Computed values

Task: estimate the PBEsol result for the fcc Cu(111)/N-terminated NaCl-type TaN(111) (7 atomic layers)/fcc Cu(111) stack (written from the bottom layer up, lattice-matched with 13:9:13 surface cells, strains up to 1.5%, close-packed rows misoriented by 14° at the lower interface and 14° at the upper, upper lead in the same crystal orientation as the lower) (remark: the same calculation in r2SCAN missed its lab check; an idealized interface; a layer is distorted or partly rebuilt; counted to the lower form of the bare face).
Answer: interfacial work of adhesion between TaN and the underlying Cu 1.23 J m⁻² and work of adhesion Wad of the interface between TaN and the top Cu layer 1.25 J m⁻²

Task: estimate the PBEsol result for the N-terminated rock-salt TaN(111) / MnP-type NiSi(010) junction (listed from the bottom up, matched at 10:3 surface cells, strained by up to 1.7%, each crystal's close-packed rows turned from the last one's by 7°) (remark: the same calculation in r2SCAN missed its lab check; an idealized interface; a layer is distorted or partly rebuilt; counted to the lower form of the bare face).
Answer: W_adh for TaN (bottom)/NiSi (top) 1.81 J m⁻²